First-principles data

Q: What does r²SCAN give for Br at a vacancy trap site in W (space group Im$\bar{3}$m) (Br next to 14 W)?
A: The closest Br-W contact is 2.77 angstrom and the distance from Br to the nearest ideal W lattice site (vacant) is 0.00 angstrom.